Simulation summary

At the HSE06@PBE level, ordered In$_{0.5}$Ga$_{0.5}$Se$_{0.5}$Te$_{0.5}$ (C2) shows a calculated band gap of 0.9 eV.